Calculated properties

According to GGA-PBE, ErCoZn$_3$ intermetallic (space group #221) has a volume of 16.6 Å3/atom.